Simulation summary

Formula & Symmetry & Case & Theory & Remark & Result \\
\hline
Fe-substituted 2H-WSe$_2$ (P63/mmc, 4.17% of W replaced, N_Fe = 6.7×10²⁰ cm⁻³) & - & layered bulk, ordered neutral dopant array, undoped-host r2SCAN+rVV10 cell, -6m2 site, no SOC & r²SCAN on r²SCAN+rVV10 geometries & not checked against measurements; another form is close in energy, and other methods may prefer it & shift of the conduction band edge on doping (aligned at the host's cores) 0.035 eV; spectral weight kept by the conduction band edge 85 %; share of the conduction band edge on Fe 9.1 %; spin splitting of the conduction band edge (minority minus majority) -0.134 eV \\
wurtzite ZnO doped with Y (12.5% of cation sites), charge-compensated by cation vacancies (6.25% of cation sites) & - & zero stress, one Zn$_{39}$Y$_6$O$_{48}$ special quasirandom structure (SQS), single-domain & r²SCAN+rVV10 & this method missed its lab check & piezoelectric constant d33 14.5 pm/V; piezoelectric constant d31 -6.3 pm/V; piezoelectric constant d15 -14.2 pm/V; piezoelectric constant d33,f of a clamped film (along c) 8.39 pm/V \\
gas-phase conversion of TiI4 to Ti(PH2)I3 via protonolysis by PH3 with release of HI & - & - & ωB97M-V//ωB97X-D3(BJ) & this method missed its lab check on transition metals' reaction enthalpies & reaction enthalpy at 298 K 103.5 kJ/mol; Gibbs energy of reaction at 100 °C and 1 bar 93.7 kJ/mol; Gibbs energy of reaction at 200 °C and 1 bar 90.5 kJ/mol; Gibbs energy of reaction at 300 °C and 1 bar 87.0 kJ/mol; Gibbs energy of reaction at 400 °C and 1 bar 83.4 kJ/mol \\
OH-covered Si(111), one OH per surface Si, after OH→Cl exchange of 5.2 groups per nm² & - & reaction OH(surface) + 1/2 Cl2(g) → Cl(surface) + 1/2 O2(g) + 1/2 H2(g), 1.15 nm² surface cell & r²SCAN+rVV10 & this method missed its lab check on metals & mean reaction energy (from zero up to this coverage) 1.37 eV \\
surface reaction Ru(CH$_2$CHCHCH$_2$)(CO)$_3$_ads → Ru(CH$_2$CHCHCH$_2$)(CO)$_2$_ads + CO_ads on Ru(0001) with an O precoverage of 10.1 × 10¹⁴ atoms/cm² & - & surface cell area 1.59 nm² & RPBE//rev-vdW-DF2 & a ligand is bound by another atom than usual; the barrier may be too high, as the path starts above the reactants' lowest state; the saddle has no imaginary mode on a rigid slab; the reactant is unbound in this method, so this means little & activation barrier from the adsorbed reactant 0.18 eV \\
amorphous In-Ga-Zn oxide (In:Ga:Zn = 3:2:1) & - & O atom (neighbours Ga at 1.78 Å (which has 4 O), In at 2.12 Å (5 O), In at 2.12 Å (6 O); 2.34 Å from the defect) at interstitial H (charge -1; as H on metal; nearest metals Ga at 1.6 Å, In at 2.3 Å, Zn at 2.7 Å, In at 2.8 Å and In at 3.3 Å) & r²SCAN & such values missed their lab check; a learned potential made the glass; usually not the lowest form at this charge & quadrupole coupling C_Q of ¹⁷O 5.40 MHz; field-gradient asymmetry η 0.46 \\
clean Co(0001) & - & surface Co atom (bonded to H and 9 Co, and to N of the adsorbate; 0.2 Å above the adsorbate-free surface's top heavy atom) beside the adsorbed product of the step NMe2* → MeN=CH2* + H* (earlier: NMe2 is adsorbed alone), coverage 1.19 × 10¹⁴ cm⁻² & PBEsol ΔSCF on r²SCAN+rVV10 geometries & its lab check passed, but had no case like this; the product may have lower forms; about the mean of a spin-split line & core-level Co 2p3/2 binding-energy shift (relative to the substrate's own line) -0.08 eV \\
SiH$_2$F-SiH$_3$ + OH⁻ + N(CH$_3$)$_4$⁺ (aqueous Si–Si cleavage, Si cluster model) & - & explicit solvation by 3 extra waters, 1 molar etchant in preassociated form, associative channel & r²SCAN-D4/SMD//B3LYP-D4 & this method missed its lab check & Gibbs energy of the reactant complex relative to the separated reactants (25 °C) 28.4 kJ/mol; Gibbs energy of the intermediate relative to the separated reactants (adduct, 25 °C) -17.5 kJ/mol; Gibbs energy of the second transition state relative to the separated reactants (Si-Si breaks and H transfer, 25 °C) 8.2 kJ/mol; Gibbs energy of the product complex relative to the separated reactants (25 °C) -122.2 kJ/mol \\
amorphous In-Zn-O with In:Zn = 1:2 & - & O atom (bonded to 2 In and 2 Zn; 3.68 Å from the defect) at interstitial H (charge -1; as a hydroxyl; nearest metals Zn at 2.5 Å, Zn at 2.6 Å, Zn at 2.6 Å, In at 2.7 Å and In at 2.7 Å) & r²SCAN & such values missed their lab check; a learned potential made the glass; it may ionize in a larger cell; metals trap two of the electrons, and in HSE06 such forms are almost never as stable as charge +1; includes a lasting rearrangement of the glass & quadrupole coupling C_Q of ¹⁷O -1.92 MHz; field-gradient asymmetry η 0.81 \\
rutile GeO$_2$ (P42/mnm) doped with Cl on 3.12% of the O sites (2.2×10²¹ cm⁻³) & - & regularly spaced neutral dopants, constrained to the pristine r2SCAN cell, no SO coupling & r²SCAN & the same calculation in HSE06 missed its lab check & computed change in the band gap on doping (between the host-like band edges) -0.025 eV \\
NH$_2$/OH/NH-terminated a-Si$_2$N$_2$O (1.7, 3.4 and 3.4 groups/nm², respectively) & - & etch step (*NH)(*O)Si(OH)2 + H2O(g) + H2O(g) → (*O)Si(OH)3 + *NH2 + H2O(g) (H2O breaking the Si-N back bond, with a second H2O as the proton's relay; once the site has reacted with 1 H2O), Si site, reactant r(Si-O) = 1.62, 1.63, 1.66 Å and r(Si-N) = 1.71 Å, rupture of the 1.71 Å bond, A$_{cell}$ = 1.18 nm² & r²SCAN+rVV10 & its edge-sharing tetrahedra may be unusually reactive; one patch of a glass that a learned potential made; one site of one small amorphous model; the surface is metastable, as it has a lower form & computed gap of the thin slab with its surface states (after the step, with any gaseous product gone) 4.36 eV \\
the aqueous cleavage of the Si-O bond of Si(OH)3-OB(OH)2 (a cluster model of borosilicate glass) by H2PO4⁻ & - & 3 further explicit waters, etchant at 1 mol/L, associative path & r²SCAN-D4/SMD//B3LYP-D4 & this method missed its lab check & Gibbs energy barrier at 25 °C (largest rise from the reactants or any minimum reached first) 50.6 kJ/mol; log10 of the Eyring rate per bond in s⁻¹ (25 °C, 1 mol/L of etchant) 3.9 \\
InP(110) slab, initially bare, with I surface coverage of 10.9 atoms per square nanometre & - & removal of one surface atom as InI3(g), 1.47 nm² surface cell & HSE06//r²SCAN+rVV10 & not checked against measurements; a rebuilt layer, which a real surface needn't reach; an upper bound & removal energy (at the easiest site found, with any ligands taken from the surface) 0.29 eV \\
nickel monoaluminide & Pm$\bar{3}$m & Cd on the Al site, chemical potentials bounded by the elemental phases or spontaneous vacancy formation, competing compounds not considered & PBEsol on r²SCAN geometries & not checked against measurements & solution energy (Ni-rich, Cd from bulk Cd) 0.34 eV; solution energy (Al-rich, Cd from bulk Cd) 1.46 eV \\
amorphous indium gallium zinc oxide with an atomic ratio of In:Ga:Zn = 2:3:1 & - & O atom (bonded to 2 Ga and 2 Zn; to 1 In, 2 Ga and 1 Zn without the defect; 3.40 Å from the defect) at an O vacancy (charge 0; the missing O was bonded to 2 In, 1 Ga and 1 Zn; nearest metals In at 1.9 Å, Ga at 2.2 Å, Zn at 2.4 Å, In at 2.8 Å and Ga at 3.5 Å) & HSE06 on r²SCAN geometries & such values missed their lab check; a learned potential made the glass & quadrupole coupling C_Q of ¹⁷O 3.99 MHz \\
monoclinic HfO$_2$ (P21/c) alloyed with Al and Ta at 6.25% and 6.25% of the metal sites, respectively & - & in-plane cell vectors of the polar phase's (001) plane scaled by -2% biaxial strain, own orientation of lowest energy, one special quasi-random Hf$_{28}$Al$_2$Ta$_2$O$_{64}$ cell & LDA & not checked against measurements & energy relative to the polar Pca21 film -46.3 meV per formula unit \\
amorphous In-Zn-O with In:Zn = 1:1 & - & O atom (of a hydroxyl; neighbours In at 2.16 Å (which has 6 O), In at 2.22 Å (5 O); H at 0.978 Å; 0.98 Å from the defect) at interstitial H (charge -1; as a hydroxyl; nearest metals Zn at 2.5 Å, In at 2.6 Å, In at 2.8 Å, Zn at 2.8 Å and In at 3.5 Å) & HSE06 ΔSCF on r²SCAN geometries & a learned potential made the glass; it may ionize in a larger cell; metals trap two of the electrons, and in HSE06 such forms are almost never as stable as charge +1; includes a lasting rearrangement of the glass; without the cell's charged background, about 0.2 eV higher per unit of positive charge & core-level O 1s binding-energy shift (relative to its element's mean in the defect-free film) 1.15 eV \\
amorphous phase of GeO$_2$ & - & one HF molecule, at one cell's bottleneck, in a ring of 9 Ge and 9 O atoms, centred 2.43 Å from the nearest atom of the undisturbed glass, closest contact H to O 1.75 Å & PBE0-D3(BJ) on r²SCAN+rVV10 geometries & not checked against measurements; a learned potential made the glass & barrier to permeation (highest point of the easiest path through the glass, relative to the free gas) -0.06 eV; barrier to diffusion (highest point of the easiest path through the glass, relative to the lowest site) 0.40 eV \\
amorphous indium gallium zinc oxide with an atomic ratio of In:Ga:Zn = 2:1:3 & - & O atom (bonded to 2 In and 2 Zn; 2.78 Å from the defect) at an O vacancy holding one H (charge +1; as H on metal; the missing O was bonded to 2 In and 2 Zn; nearest metals Zn at 1.8 Å, In at 2.0 Å, In at 2.5 Å, Zn at 2.7 Å and In at 3.5 Å) & r²SCAN & such values missed their lab check; a learned potential made the glass & quadrupole coupling C_Q of ¹⁷O -2.25 MHz; field-gradient asymmetry η 0.72 \\
OH adsorbed on the Ir(211) surface with 1.6 preadsorbed acetylacetonate ligands per nm² & - & 1.82 nm² cell, acac: acetylacetonate & rev-vdW-DF2 & this method missed its lab check on clean surfaces; the layer has a lower arrangement that the search missed; the search may have missed a lower arrangement of the layer; the clean surface's cell may differ in width & change in adsorption energy from the clean surface (positive if weaker) 0.09 eV \\
amorphous In-Ga-O with In:Ga = 1:1 & - & O atom (bonded to 2 In and 1 Ga at 1.88 to 2.32 Å), quenched, defect-free, sample ID 7 & LAK on r²SCAN geometries & such values missed their lab check; a learned potential made the glass & quadrupole coupling C_Q of ¹⁷O 6.89 MHz \\
trimolybdenum silicide & Pm$\bar{3}$n & Ni on the Mo site, chemical potentials bounded by the elemental phases or spontaneous vacancy formation, competing compounds not considered & RPBE on r²SCAN geometries & not checked against measurements & solution energy (Mo-rich, Ni from bulk Ni) 1.15 eV; solution energy (Si-rich, Ni from bulk Ni) 0.74 eV \\
4H-carborundum & - & pair made of Cl on the C site and P on the Si site, 4H polytype, charge +1, spin 1/2, on the hexagonal site of C and the hexagonal site of Si, about Cs symmetry, nucleus: Si with 4 C at 1.89 to 1.90 Å, 2.65 Å from the atom with the most spin & PBEsol on HSE06 geometries & the isotropic part lacks core polarization & isotropic ²⁹Si hyperfine coupling a -1.29 MHz; axial ²⁹Si hyperfine coupling b (A∥ = a + 2b) -1.48 MHz \\
zinc blende gallium(III) phosphide & F$\bar{4}$3m & Zr on the Ga site, charge -1, spin 1, about Td symmetry, nucleus: Ga with 4 P at 2.35 to 2.36 Å, 7.72 Å from the atom with the most spin, mean of 12 alike & r²SCAN on HSE06 geometries & the isotropic part lacks core polarization; in a test radical the isotropic part was over 25% off the all-electron value & isotropic ⁶⁹Ga hyperfine coupling a 5.37 MHz; axial ⁶⁹Ga hyperfine coupling b (A∥ = a + 2b) 0.20 MHz \\